Simulation summary

HSE06-D3//r²SCAN+rVV10 gives CF2(ads) on a-SiO2, OH site density 4.1 /nm² (coverage 0.69 per nm², reacted: its C on 1 O and 1 Si, inserted into a surface bond, and in the surface 1 Si-O bond opened) (remark: the same calculation in r2SCAN+rVV10 missed its lab check; one small patch, and a learned potential made the glass; the surface is metastable, as it has a lower form; other products may be lower) a reactive chemisorption energy, gas-phase reference (negative = exothermic) of -1.67 eV. LAK with a full core hole on r²SCAN geometries predicts that an O atom (neighbours Ga at 1.80 Å (which has 4 O), Zn at 1.93 Å (5 O), In at 2.10 Å (6 O)) in a-InGaZnO4 obtained at a quenching rate of 270 K ps⁻¹ (pristine structure from quench run 2, 1 eV line broadening, absolute energy scale set by the measured peak of ZnO) (remark: not checked against measurements; a learned potential made the glass) has an O K-edge absorption cross section at the 1st of 2 peaks of 1.02 Mb and an absolute height of the 2nd of 2 peaks in the oxygen K-edge absorption spectrum of 0.50 Mb.